O vacancy with added N near the Al$_2$O$_3$/GaN(0001) interface, 0.8 Å into the amorphous Al2O3 from interface 1, the Ga face, (0001), of GaN against Al2O3 by HISS (remark: one site in one model; a lower structure may be missing; not checked against measurements) -> binding energy (positive if bound) relative to a free N atom (Fermi level at the VBM of GaN) 1.37 eV, binding energy (positive if bound) relative to a free N atom (Fermi level at mid-gap of GaN) 4.50 eV
O vacancy with added N near the amorphous Al$_2$O$_3$/amorphous InGaZnO$_4$ interface, 0.2 Å into the amorphous InGaZnO4 from interface 1 by r2SCAN meta-GGA (remark: one site in one model; a lower structure may be missing; the defect moves or rebonds away from this site; includes a wider rearrangement of the stack; its depth differs with its charge; not checked against measurements) -> binding energy (positive if bound) relative to a free N atom (Fermi level at the VBM of amorphous InGaZnO4) 6.93 eV, binding energy (positive if bound) relative to a free N atom (Fermi level at mid-gap of amorphous InGaZnO4) 4.67 eV
O vacancy with added N near the interface of orthorhombic Hf$_{0.5}$Zr$_{0.5}$O$_2$(100) on amorphous Al$_2$O$_3$, 0.7 Å into the amorphous Al2O3 from interface 1 by HISS (remark: one site in one model; a lower structure may be missing; the defect moves or rebonds away from this site; includes a wider rearrangement of the stack; not checked against measurements) -> binding energy (positive if bound) relative to a free N atom (charge +2 before and after) 1.24 eV, binding energy (positive if bound) relative to a free N atom (Fermi level at mid-gap of orthorhombic Hf0.5Zr0.5O2) 1.95 eV
O vacancy with added N near the amorphous SiO$_2$/amorphous InGaZnO$_4$ interface, 1.3 Å into the amorphous InGaZnO4 from interface 1 by HSE06 hybrid DFT (remark: one site in one model; a lower structure may be missing; the passivant doesn't stay bonded at the defect; includes a wider rearrangement of the stack; an unsure charge correction; not checked against measurements) -> binding energy (positive if bound) relative to a free N atom (Fermi level at the VBM of amorphous InGaZnO4) 8.10 eV, binding energy (positive if bound) relative to a free N atom (Fermi level at mid-gap of amorphous InGaZnO4) 4.16 eV